Relaxed structures from a DFT study of interstitial H near the interface of Al2O3 on In0.5Ga0.5As(110)

They can include metastable forms and reference structures, such as a clean host or a free molecule. Learned potentials proposed many of the starting structures, and made any amorphous part.

A periodic cell (Al60As54Ga30H5In24O90, charge -1), relaxed in r2SCAN:
263
Lattice="11.849 0 0 0 12.4576 0 0.4713 -0.3127 30.4117" pbc="T T T"
As 1.687 4.325 0.22
As 7.293 8.341 0.217
Ga 3.65 10.703 0.217
As 7.726 4.194 0.423
Ga 3.198 6.255 0.55
As 2.044 8.478 0.538
As 1.797 0.255 0.561
Ga 8.832 6.516 0.628
Ga 8.989 1.968 0.675
Ga 8.907 10.078 0.714
As 7.679 12.327 0.831
Ga 2.819 2.39 1.028
H 8.52 12.346 2.093
In 0.19 4.237 2.396
In 0.113 0.05 2.541
As 10.393 6.3 2.542
In 0.28 8.305 2.477
In 6.043 8.366 2.549
In 6.139 4.245 2.567
As 10.451 10.333 2.614
As 4.52 2.186 2.734
As 10.417 2.154 2.655
As 4.484 6.253 2.658
As 4.32 10.316 2.711
In 5.825 12.384 2.784
As 1.723 -0.021 4.643
As 1.678 4.162 4.609
As 7.656 8.302 4.628
As 7.626 0.002 4.714
Ga 3.049 2.095 4.738
Ga 8.99 2.091 4.703
As 7.67 4.178 4.683
Ga 3.11 6.198 4.689
Ga 9.045 6.249 4.657
As 1.734 8.264 4.664
Ga 9.017 10.373 4.669
Ga 3.099 10.344 4.792
In 0.129 -0.028 6.716
In 0.106 4.114 6.705
In 6.041 4.118 6.746
As 10.367 6.19 6.748
In 0.111 8.259 6.703
In 6.05 8.266 6.713
As 10.379 10.352 6.727
In 6.04 -0.036 6.806
As 4.431 2.043 6.793
As 10.365 2.033 6.766
As 4.445 6.187 6.758
As 4.451 10.339 6.847
As 1.697 -0.071 8.82
Ga 3.045 2.014 8.848
Ga 9.008 2.007 8.847
As 1.681 4.085 8.807
As 7.638 4.074 8.832
Ga 3.053 6.161 8.793
Ga 9 6.155 8.818
As 1.695 8.24 8.791
As 7.648 8.234 8.795
Ga 9.002 10.321 8.782
As 7.64 -0.062 8.871
Ga 3.069 10.31 8.874
As 4.448 6.116 10.82
In 6.012 -0.081 10.932
In 11.953 -0.096 10.9
As 4.406 1.974 10.916
As 10.337 1.973 10.945
In 6.023 4.028 10.899
In 11.949 4.039 10.908
As 10.35 6.118 10.901
In 6.036 8.191 10.862
In 11.944 8.211 10.86
As 4.457 10.273 10.906
As 10.336 10.29 10.85
Ga 8.876 10.294 12.846
Ga 3.097 6.095 12.862
Ga 8.927 6.06 12.937
As 1.738 8.176 12.897
Ga 3.092 1.936 13.023
Ga 8.946 1.933 13.022
As 1.744 4.02 12.959
As 7.554 4.003 13.025
As 7.593 8.154 12.959
Ga 3.14 10.242 12.977
As 1.751 12.297 12.954
As 7.526 -0.101 13.055
In 11.8 8.148 14.802
As 10.253 10.213 14.822
In 11.872 12.243 14.908
As 10.451 1.932 15.01
In 12.018 3.996 15.043
As 10.337 6.005 14.951
As 4.351 6.076 14.97
In 5.998 8.11 15.054
As 4.49 10.238 15.064
As 4.438 1.915 15.152
In 5.982 4.008 15.162
In 6.17 -0.114 15.363
Ga 2.538 6.302 16.637
Ga 2.748 9.913 16.771
Ga 8.929 10.209 16.89
Ga 2.81 1.922 17.012
As 7.911 3.752 17
Ga 9 5.949 17.023
As 1.665 12.193 16.954
As 1.062 8.164 17.072
As 7.588 8.003 17.151
Ga 9.613 1.687 17.344
As 1.483 4.121 17.312
As 7.813 -0.096 17.431
O 3.539 6.619 18.227
H 3.479 9.475 18.193
O 10.353 9.973 18.242
H 7.161 3.87 18.313
O 10.778 2.817 18.467
O 9.964 5.514 18.834
O 3.402 1.429 18.888
O 10.496 0.475 18.968
O 4.961 4.072 19.09
Al 11.343 4.43 19.107
Al 11.01 11.327 19.163
Al 2.112 0.119 19.303
Al 3.796 5.326 19.372
Al 3.854 7.952 19.356
O 5.262 9.045 19.53
Al 7.061 8.429 19.585
Al 9.751 9.089 19.68
O 8.067 9.863 19.654
O 0.808 11.174 19.735
O 8.779 7.643 19.819
Al 11.161 1.813 19.953
Al 4.005 2.698 19.966
O 6.283 11.577 20.046
O 1.103 1.371 20.239
O 2.777 4.109 20.204
Al 8.994 6.015 20.233
O 3.245 11.231 20.181
Al 6.231 4.014 20.34
O 2.281 8.34 20.264
Al 4.908 10.583 20.339
O 5.916 2.297 20.383
O 0.678 5.68 20.354
O 4.546 6.593 20.387
O 7.342 5.374 20.485
Al 1.912 10.077 20.509
O 11.262 8.514 20.619
O 10.951 3.596 20.746
O 10.086 10.748 20.707
Al 8.113 11.208 20.717
Al 6.301 0.679 20.755
Al 0.783 7.386 20.837
O 8.039 0.539 21.079
O 6.754 7.92 21.355
Al 1.644 4.618 21.468
Al 5.902 6.342 21.522
O 3.537 2.133 21.644
O 10.635 1.184 21.651
Al 1.842 1.791 21.782
O 5.4 4.523 21.84
O 9.819 5.914 21.85
Al 11.177 9.933 21.926
O 5.221 0.398 22.065
O 1.159 9.893 22.089
O 5.053 10.136 22.073
Al 8.986 1.416 22.221
Al 10.204 4.186 22.245
O 7.801 10.488 22.355
O 1.155 3.212 22.524
Al 6.531 9.227 22.506
O 8.721 3.148 22.599
O 2.619 5.474 22.652
O 0.56 7.052 22.652
O 1.363 0.504 22.886
Al 11.443 0.416 23.024
Al 4.798 1.96 22.984
Al 10.63 7.143 22.967
O 5.169 6.603 23.09
O 10.424 8.868 23.146
O 11.029 11.232 23.235
Al 4.757 11.558 23.193
Al 4.301 5.031 23.291
O 8.908 0.444 23.697
O 11.122 4.333 23.724
Al 1.992 9.73 23.654
O 3.106 11.082 23.713
O 2.888 8.218 23.796
O 6.427 1.97 23.865
Al 1.953 6.643 23.865
Al 7.959 11.377 23.921
O 4.218 3.413 24.003
Al 7.558 3.307 24.101
O 6.212 8.693 24.125
O 4.143 0.772 24.227
O 6.251 11.643 24.17
O 11.129 1.539 24.344
Al 0.489 2.908 24.314
Al 4.528 7.665 24.316
Al 2.388 0.287 24.373
O 6.869 4.758 24.643
O 10.123 6.684 24.581
Al 10.761 10.043 24.554
O 3.587 6.028 24.841
O 2.03 2.039 24.937
O 0.716 9.678 24.851
O 8.922 10.285 24.907
Al 5.915 0.627 25.246
Al 9.478 1.289 25.217
Al 11.231 5.294 25.239
O 8.778 2.93 25.348
O 0.899 6.357 25.341
Al 3.621 2.683 25.499
Al 6.563 8.489 25.847
O 7.676 0.465 25.943
O 12.089 3.78 25.864
O 1.83 11.958 25.852
O 4.819 8.169 26.015
O 7.532 7.002 26.081
Al 9.289 7.045 26.11
Al 6.804 5.323 26.277
O 10.853 10.534 26.319
O 4.892 11.535 26.293
O 4.974 1.801 26.37
Al 0.799 10.494 26.544
Al 3.741 5.592 26.564
O 2.962 3.95 26.665
O 10.181 5.643 26.73
Al 9.042 10.162 26.714
O 7.188 9.838 26.804
Al 3.244 11.476 26.808
O 10.045 1.447 26.884
O 2.495 9.869 27.04
O 5.321 5.461 27.064
Al 1.149 6.828 27.087
Al 8.918 3.078 27.154
O 9.503 8.442 27.171
Al 1.314 3.679 27.269
O 2.879 6.984 27.343
Al 3.71 8.592 27.355
O 7.645 4.305 27.485
O 12.135 8.188 27.644
Al 5.845 10.719 27.575
Al 7.902 0.363 27.7
O 0.724 5.27 27.934
O 3.287 0.337 28.04
O 9.054 11.488 27.96
Al 4.935 1.152 28.061
O 0.93 2.08 28.062
O 0.493 11.658 28.116
O 6.27 -0.14 28.276
Al 11.021 1.908 28.253
O 7.972 2.004 28.269
O 10.326 3.548 28.317
Al 10.831 5.244 28.332
O 4.825 9.529 28.276
Al 10.666 8.285 28.563
Al 1.622 0.493 28.728
Al 10.673 11.519 28.806
Al 6.848 3.307 28.851
O 5.333 2.498 29.051
O 10.424 6.631 29.334
O 10.633 0.764 29.528
O 10.545 9.834 29.474
H 4.742 5.918 29.816
H 1.593 7.977 29.758

A periodic cell (Al60As54Ga30H5In24O90, charge +1), relaxed in r2SCAN:
263
Lattice="11.849 0 0 0 12.4576 0 0.4713 -0.3127 30.4117" pbc="T T T"
As 1.681 4.046 0.11
As 7.381 8.23 0.154
As 1.722 12.416 0.174
Ga 3.076 10.343 0.342
As 7.833 4.119 0.427
Ga 3.26 5.919 0.466
As 1.932 8.132 0.499
Ga 9.101 1.886 0.634
Ga 8.906 6.422 0.654
Ga 8.936 10.011 0.712
Ga 2.875 2.052 0.784
As 7.754 12.265 0.777
H 8.556 12.282 2.063
In 0.277 4.079 2.35
In 6.101 8.192 2.448
As 4.428 10.222 2.436
In 0.27 12.311 2.399
In 6.177 4.11 2.514
As 10.461 6.137 2.53
As 10.55 1.974 2.587
As 4.505 2.07 2.593
As 4.499 6.115 2.584
In 0.228 8.192 2.562
As 10.474 10.246 2.597
In 5.886 12.342 2.684
Ga 9.064 1.971 4.624
As 1.727 4.08 4.564
As 7.719 4.056 4.618
Ga 9.07 6.146 4.624
As 1.795 8.185 4.632
As 7.675 8.207 4.558
Ga 3.104 10.285 4.581
Ga 9.032 10.286 4.644
As 1.765 12.367 4.563
Ga 3.103 2.02 4.663
Ga 3.159 6.104 4.652
As 7.642 12.365 4.651
As 4.49 10.291 6.635
As 4.471 2 6.725
As 10.402 1.978 6.698
In 0.139 4.065 6.665
In 6.099 4.058 6.706
As 4.497 6.13 6.71
As 10.4 6.145 6.701
In 0.145 8.22 6.687
In 6.089 8.212 6.668
As 10.401 10.302 6.688
In 0.162 12.372 6.658
In 6.072 12.38 6.76
As 1.74 -0.08 8.747
Ga 3.106 10.301 8.711
As 7.669 -0.072 8.822
Ga 3.087 2.01 8.801
Ga 9.04 1.996 8.792
As 1.717 4.077 8.762
As 7.676 4.066 8.795
Ga 3.094 6.146 8.758
Ga 9.035 6.149 8.791
As 1.736 8.228 8.755
As 7.677 8.226 8.754
Ga 9.031 10.31 8.764
In 11.99 -0.069 10.842
As 4.47 6.146 10.801
In 6.065 8.218 10.833
In 11.986 8.241 10.85
As 4.49 10.306 10.752
As 10.373 10.315 10.825
In 6.045 -0.05 10.897
As 4.442 2.01 10.882
As 10.382 2.006 10.872
In 6.063 4.071 10.879
In 11.991 4.072 10.876
As 10.391 6.153 10.871
Ga 3.162 10.312 12.828
Ga 8.918 10.344 12.838
As 1.762 -0.098 12.907
Ga 8.987 2.02 12.949
As 1.765 4.084 12.944
Ga 3.115 6.162 12.86
Ga 8.999 6.161 12.942
As 1.763 8.247 12.896
As 7.619 8.22 12.939
As 7.593 -0.022 13
Ga 3.112 1.996 12.997
As 7.612 4.098 12.996
As 4.568 10.387 14.85
In 11.853 -0.118 14.853
In 11.94 8.323 14.929
As 10.26 10.289 14.852
As 10.455 2.043 14.953
In 12.037 4.102 15.034
As 4.375 6.164 14.975
As 10.423 6.172 14.987
In 6 8.216 15.03
As 4.448 1.996 15.136
In 5.997 4.084 15.106
In 6.225 -0.012 15.295
Ga 2.61 6.475 16.689
Ga 3.019 10.317 16.723
As 1.608 -0.085 16.91
Ga 8.909 10.276 16.921
Ga 2.795 2.037 17
As 7.904 3.855 16.969
Ga 8.996 6.048 16.997
As 1.37 8.5 17.138
As 7.55 8.084 17.177
Ga 9.55 1.795 17.262
As 1.495 4.272 17.321
As 7.794 -0.01 17.433
H 3.98 10.425 17.975
H 7.149 3.979 18.278
O 3.578 6.663 18.335
O 10.307 9.983 18.297
O 10.777 2.806 18.425
O 3.394 1.456 18.886
O 9.956 5.545 18.851
O 10.444 0.475 19.041
Al 11.309 4.416 19.044
O 4.971 4.082 19.14
Al 10.961 11.34 19.208
Al 2.092 0.148 19.273
Al 3.778 5.301 19.404
Al 3.842 7.864 19.593
Al 7.012 8.452 19.636
O 5.142 9.044 19.619
Al 9.711 9.103 19.733
O 8.023 9.878 19.709
O 0.774 11.185 19.723
Al 11.154 1.815 19.939
O 8.731 7.663 19.885
Al 4.007 2.693 19.976
O 6.245 11.574 20.093
O 2.772 4.094 20.24
Al 8.984 6.029 20.248
O 1.094 1.366 20.256
O 3.181 11.296 20.265
O 5.917 2.314 20.43
Al 6.222 4.032 20.406
O 0.72 5.729 20.445
O 2.279 8.389 20.368
Al 4.834 10.629 20.373
O 4.5 6.513 20.541
Al 1.863 10.128 20.547
O 7.329 5.399 20.552
O 10.958 3.604 20.709
O 11.25 8.54 20.691
Al 6.303 0.689 20.769
O 10.044 10.749 20.779
Al 8.075 11.205 20.785
Al 0.774 7.414 20.915
O 8.034 0.536 21.11
O 6.675 7.962 21.424
Al 1.657 4.625 21.501
Al 5.914 6.337 21.63
O 10.662 1.195 21.685
O 3.532 2.138 21.658
Al 1.84 1.78 21.786
O 5.428 4.514 21.939
O 9.827 5.934 21.863
Al 11.138 9.953 21.989
O 5.261 0.431 22.117
Al 9.007 1.417 22.225
Al 10.239 4.206 22.215
O 1.146 9.98 22.16
O 4.95 10.217 22.158
O 7.713 10.505 22.43
O 1.14 3.2 22.526
O 8.764 3.162 22.588
Al 6.417 9.262 22.584
O 2.603 5.453 22.745
O 0.554 7.119 22.737
O 1.396 0.495 22.952
Al 4.797 2.006 22.973
Al 10.606 7.159 23
Al 11.455 0.415 23.053
O 5.17 6.616 23.204
O 10.371 8.885 23.2
O 10.994 11.244 23.325
Al 4.744 11.646 23.294
Al 4.301 5.046 23.357
O 8.91 0.452 23.715
O 11.137 4.389 23.711
Al 1.92 9.677 23.718
O 6.471 2.047 23.846
Al 1.939 6.641 23.928
O 2.871 8.21 23.874
Al 7.927 11.399 23.976
O 4.255 3.428 24.054
Al 7.639 3.37 24.076
O 3.134 10.945 24.141
O 4.064 0.779 24.163
O 6.085 8.766 24.232
Al 0.468 2.99 24.296
O 6.235 11.756 24.278
O 11.171 1.561 24.36
Al 2.326 0.528 24.486
Al 4.502 7.662 24.454
O 10.101 6.699 24.62
Al 10.67 10.033 24.617
O 6.935 4.791 24.655
O 3.576 6.048 24.949
O 0.66 9.679 24.93
O 2.038 2.211 24.974
O 8.797 10.271 25
Al 6.139 0.846 25.197
Al 9.517 1.3 25.22
O 8.83 2.946 25.34
Al 11.215 5.327 25.257
O 0.884 6.4 25.401
Al 3.678 2.751 25.566
O 12.078 3.836 25.857
Al 6.53 8.523 25.939
O 7.757 0.525 25.964
Al 3.228 10.976 25.988
O 1.997 -0.22 26.052
O 7.495 7.019 26.081
Al 9.246 7.013 26.148
O 4.81 8.163 26.215
O 5.069 1.802 26.314
Al 6.833 5.315 26.297
O 10.725 10.28 26.395
O 4.836 11.163 26.38
O 2.993 3.962 26.738
Al 3.765 5.597 26.669
O 10.186 5.641 26.764
Al 0.603 9.923 26.788
Al 8.94 10.075 26.823
O 10.087 1.425 26.875
O 2.453 9.663 26.878
O 7.098 9.773 27.048
O 5.359 5.419 27.099
Al 1.161 6.798 27.138
Al 8.975 3.046 27.153
Al 1.318 3.647 27.241
O 9.414 8.341 27.291
O 7.72 4.304 27.486
O 2.875 6.949 27.495
O 12.126 8.246 27.627
Al 3.7 8.563 27.559
Al 7.9 0.332 27.729
Al 1.742 0.306 27.839
O 0.936 1.967 27.827
Al 5.696 10.681 27.788
O 0.74 5.249 27.954
O 0.466 11.437 27.96
O 9.051 11.463 27.988
Al 4.974 1.217 28.055
O 3.403 0.576 28.152
Al 11.08 1.849 28.239
O 6.251 -0.143 28.275
O 8.021 1.982 28.272
O 10.39 3.495 28.324
Al 10.852 5.19 28.345
Al 10.61 8.224 28.62
O 4.598 9.587 28.717
Al 10.701 11.468 28.784
Al 6.943 3.318 28.86
O 5.419 2.56 29.037
O 10.529 6.581 29.363
O 10.703 0.696 29.499
O 10.576 9.789 29.479
H 4.758 5.756 29.71
H 1.438 7.815 29.749

A periodic cell (Al60As54Ga30H5In24O90, charge +1), relaxed in r2SCAN:
263
Lattice="11.849 0 0 0 12.4576 0 0.4713 -0.3127 30.4117" pbc="T T T"
As 1.652 4.152 0.112
As 1.618 8.291 0.158
As 1.635 0.044 0.281
As 7.48 8.296 0.264
As 7.779 4.111 0.441
Ga 3.084 6.212 0.417
Ga 9.093 1.899 0.644
Ga 8.896 6.337 0.747
Ga 2.742 10.366 0.739
Ga 2.805 2.146 0.826
As 7.686 12.324 0.81
Ga 8.964 10.162 0.892
H 8.464 12.404 2.114
In 0.261 4.138 2.357
In 0.261 8.247 2.424
In 6.11 4.175 2.517
As 4.41 6.173 2.53
In 0.217 12.42 2.504
As 4.444 2.147 2.632
As 10.498 2.06 2.624
As 10.468 6.196 2.594
In 5.979 8.246 2.559
As 4.377 10.311 2.564
In 5.832 -0.022 2.74
As 10.504 10.308 2.727
As 1.748 -0.03 4.635
As 1.705 4.139 4.581
As 7.663 4.13 4.625
As 1.741 8.239 4.596
As 7.66 8.267 4.575
As 7.605 -0.027 4.689
Ga 9.011 2.048 4.654
Ga 3.074 2.082 4.719
Ga 3.128 6.179 4.651
Ga 9.05 6.192 4.657
Ga 3.067 10.327 4.687
Ga 9.003 10.358 4.705
In 0.128 -0.029 6.706
As 10.37 2.037 6.717
In 0.118 4.117 6.68
In 6.072 4.117 6.733
As 4.465 6.181 6.713
As 10.374 6.193 6.73
In 0.122 8.263 6.673
In 6.065 8.254 6.693
As 4.471 10.336 6.706
As 10.379 10.348 6.733
In 6.045 -0.025 6.804
As 4.453 2.054 6.766
As 1.72 -0.038 8.783
Ga 9.021 2.039 8.816
Ga 3.068 2.05 8.834
As 1.698 4.117 8.776
As 7.657 4.108 8.815
Ga 3.07 6.189 8.767
Ga 9.018 6.187 8.82
As 1.709 8.267 8.754
As 7.662 8.262 8.771
Ga 3.081 10.338 8.76
Ga 9.014 10.347 8.799
As 7.656 -0.033 8.851
As 4.456 6.173 10.804
In 6.05 8.242 10.849
As 4.479 10.332 10.782
As 10.364 10.341 10.848
In 6.033 -0.023 10.925
In 11.975 -0.039 10.874
As 4.433 2.038 10.905
As 10.369 2.035 10.892
In 6.05 4.1 10.901
In 11.979 4.099 10.894
As 10.382 6.179 10.89
In 11.975 8.267 10.861
As 1.76 -0.081 12.927
Ga 3.11 6.177 12.865
As 7.614 8.235 12.947
As 1.76 8.263 12.903
Ga 3.158 10.328 12.853
Ga 8.911 10.359 12.853
As 7.589 -0.006 13.019
Ga 3.11 2.011 13.019
Ga 8.979 2.038 12.97
As 1.764 4.098 12.951
As 7.607 4.116 13.013
Ga 8.996 6.177 12.961
In 11.85 -0.111 14.866
In 11.947 8.331 14.942
As 10.264 10.292 14.855
As 4.575 10.395 14.862
As 10.453 2.05 14.97
In 12.04 4.103 15.041
As 4.377 6.166 14.973
As 10.435 6.176 14.993
In 5.998 8.217 15.036
In 6 4.089 15.128
As 4.45 2.001 15.154
In 6.228 -0.003 15.314
Ga 2.613 6.463 16.684
Ga 3.029 10.325 16.732
As 1.605 -0.088 16.919
Ga 8.916 10.268 16.919
Ga 2.795 2.032 17.015
As 7.917 3.841 16.982
Ga 9.016 6.029 17
As 1.39 8.498 17.146
As 7.571 8.065 17.158
Ga 9.579 1.78 17.291
As 1.5 4.264 17.321
As 7.809 -0.015 17.441
H 4.003 10.458 17.974
H 7.161 3.99 18.288
O 3.587 6.628 18.322
O 10.326 9.975 18.277
O 10.807 2.804 18.444
O 3.399 1.434 18.895
O 9.972 5.531 18.851
O 10.46 0.47 19.036
O 4.973 4.048 19.13
Al 11.335 4.42 19.075
Al 10.978 11.33 19.193
Al 2.101 0.128 19.282
Al 3.779 5.265 19.392
Al 3.858 7.827 19.578
Al 7.034 8.424 19.603
O 5.157 9.008 19.57
Al 9.734 9.085 19.712
O 8.042 9.854 19.673
O 0.784 11.166 19.728
O 8.757 7.643 19.872
Al 11.166 1.805 19.952
Al 4.019 2.665 19.988
O 6.261 11.545 20.063
O 2.77 4.062 20.233
Al 8.995 6.009 20.245
O 3.193 11.267 20.245
O 1.104 1.347 20.269
Al 4.847 10.595 20.314
O 5.93 2.279 20.405
Al 6.238 3.995 20.382
O 0.71 5.691 20.414
O 2.294 8.351 20.35
O 7.341 5.368 20.535
O 4.509 6.475 20.526
Al 1.88 10.094 20.529
O 10.95 3.591 20.732
O 11.28 8.525 20.661
Al 6.309 0.656 20.752
O 10.062 10.729 20.756
Al 8.095 11.18 20.75
Al 0.785 7.381 20.892
O 8.04 0.505 21.102
O 6.686 7.925 21.38
Al 1.651 4.595 21.49
Al 5.933 6.297 21.599
O 10.67 1.175 21.687
O 3.545 2.128 21.678
Al 1.854 1.767 21.796
O 5.439 4.47 21.913
O 9.821 5.913 21.87
Al 11.173 9.938 21.961
O 5.243 0.398 22.081
O 1.182 9.952 22.149
O 4.967 10.168 22.095
Al 9.01 1.386 22.221
Al 10.211 4.18 22.235
O 7.753 10.462 22.383
O 1.136 3.181 22.533
Al 6.446 9.236 22.529
O 8.745 3.12 22.601
O 2.613 5.42 22.718
O 0.563 7.068 22.712
O 1.414 0.482 22.964
Al 4.819 1.959 22.994
Al 10.62 7.136 22.991
Al 11.467 0.403 23.057
O 5.195 6.565 23.174
O 10.414 8.864 23.169
Al 4.756 11.587 23.23
Al 4.313 5.003 23.325
O 11.035 11.223 23.301
O 8.932 0.417 23.706
O 11.122 4.37 23.725
Al 1.967 9.652 23.705
O 2.89 8.167 23.821
O 6.447 1.95 23.892
Al 1.956 6.609 23.905
Al 7.95 11.364 23.931
Al 7.599 3.282 24.098
O 4.268 3.4 24.053
O 3.204 10.884 24.134
O 4.087 0.722 24.17
O 6.129 8.721 24.166
O 6.253 11.665 24.189
Al 0.465 2.976 24.305
O 11.179 1.538 24.375
Al 4.524 7.63 24.392
Al 2.34 0.544 24.491
O 6.942 4.742 24.641
O 10.125 6.714 24.627
Al 10.716 10.006 24.584
O 3.584 6.012 24.912
O 0.705 9.659 24.914
O 8.862 10.259 24.949
O 2.054 2.215 24.98
Al 9.501 1.257 25.222
Al 6.004 0.654 25.265
O 8.822 2.9 25.346
Al 11.22 5.321 25.259
O 0.887 6.404 25.394
Al 3.691 2.767 25.584
O 12.09 3.834 25.865
Al 6.553 8.5 25.879
O 2.029 -0.233 26.046
O 7.716 0.453 25.96
Al 3.331 11.021 25.97
O 7.522 7 26.061
O 4.825 8.155 26.117
Al 9.272 7.021 26.157
O 5.026 1.794 26.345
Al 6.858 5.295 26.27
O 4.936 11.457 26.312
O 10.77 10.222 26.369
Al 3.794 5.584 26.635
O 2.988 3.971 26.748
O 10.195 5.641 26.763
O 2.538 9.708 26.83
Al 0.666 9.973 26.754
Al 8.978 10.088 26.766
O 10.074 1.382 26.881
O 7.133 9.804 26.916
Al 8.977 3.029 27.148
O 5.384 5.403 27.074
Al 1.207 6.758 27.12
Al 1.318 3.643 27.264
O 9.392 8.343 27.332
O 2.915 6.934 27.437
O 7.737 4.3 27.48
Al 3.752 8.548 27.505
Al 7.922 0.327 27.72
O 0.465 8.292 27.704
Al 5.758 10.72 27.692
Al 1.752 0.296 27.834
O 0.934 1.948 27.825
O 0.729 5.257 27.963
O 0.475 11.425 27.97
O 9.076 11.444 27.964
Al 4.965 1.193 28.083
O 3.396 0.531 28.225
Al 11.074 1.823 28.24
O 6.288 -0.14 28.306
O 8.027 1.979 28.271
O 10.398 3.478 28.309
Al 10.838 5.184 28.347
O 4.746 9.56 28.489
H 0.852 8.381 28.638
Al 6.934 3.312 28.838
Al 10.7 11.436 28.805
O 5.416 2.555 29.04
Al 9.86 8.183 29.037
O 10.393 6.502 29.405
O 10.685 0.678 29.507
O 10.486 9.794 29.556
H 4.633 5.948 29.693
